DFT results

Calculations on MgMnO6ReTc (P1) with r²SCAN+U yield a largest atomic magnetic moment of 4.04 μB, a volume magnetization μ_0M of 0.54 T and a FM stabilisation energy against the most favourable competing order of 5 meV per magnetic atom.
With r²SCAN+U+rVV10, we obtain for γ-MnO(OH) (P21/c) a largest atomic magnetic moment of 3.33 μB, a volume magnetization μ_0M of 0.00 T and a FM stabilisation energy against the most favourable competing order of -38 meV per magnetic atom.
Calculations on CaCrF5 (C2/c) with r²SCAN+U yield a largest atomic magnetic moment of 2.37 μB, a volume magnetization μ_0M of 0.00 T and a FM stabilisation energy against the most favourable competing order of -2 meV per magnetic atom.
Calculations on Zr2FeH2 (I4/mmm) with r²SCAN yield a largest atomic magnetic moment of 1.83 μB, a volume magnetization μ_0M of 0.00 T, an unsigned degree of spin polarisation at E_F of 0.0 % and a FM stabilisation energy against the most favourable competing order of -11 meV per magnetic atom.
Calculations on Sr2Mn4GeP3 (P4/mmm) with r²SCAN yield a largest atomic magnetic moment of 3.68 μB, a volume magnetization μ_0M of 0.00 T, an unsigned degree of spin polarisation at E_F of 0.0 % and a FM stabilisation energy against the most favourable competing order of -357 meV per magnetic atom.
Calculations on LuNiO6Sr3 (R-3c) with r²SCAN (remark: the magnetic order is undecided) yield a largest atomic magnetic moment of 0.96 μB, a volume magnetization μ_0M of 0.08 T and an unsigned degree of spin polarisation at E_F of 100 %.
With r²SCAN, we obtain for MnAg7O2 (C2/m) a largest atomic magnetic moment of 2.95 μB, a volume magnetization μ_0M of 0.00 T, an unsigned degree of spin polarisation at E_F of 0.0 % and a FM stabilisation energy against the most favourable competing order of -60 meV per magnetic atom.
With r²SCAN, we obtain for F2MnNa2O4S (C2221) a largest atomic magnetic moment of 4.24 μB, a volume magnetization μ_0M of 0.00 T and a FM stabilisation energy against the most favourable competing order of -4 meV per magnetic atom.
With PBE+U, we obtain for MnFeO(AsO4) (C2/c) a largest atomic magnetic moment of 4.23 μB, a volume magnetization μ_0M of 0.00 T and a FM stabilisation energy against the most favourable competing order of -100 meV per magnetic atom.
With r²SCAN+U, we obtain for Ba4NiSbO8 (Cmmm) a largest atomic magnetic moment of 1.22 μB, a volume magnetization μ_0M of 0.00 T and a FM stabilisation energy against the most favourable competing order of -14 meV per magnetic atom.
With r²SCAN+rVV10, we obtain for Ga2Mn (Cmmm) a largest atomic magnetic moment of 3.55 μB, a volume magnetization μ_0M of 0.00 T, an unsigned degree of spin polarisation at E_F of 0.0 % and a FM stabilisation energy against the most favourable competing order of -32.8 meV per magnetic atom.
With r²SCAN+U+rVV10, we obtain for RaMnO(BO3) (P-6) a largest atomic magnetic moment of 3.27 μB, a volume magnetization μ_0M of 0.00 T and a FM stabilisation energy against the most favourable competing order of -76 meV per magnetic atom.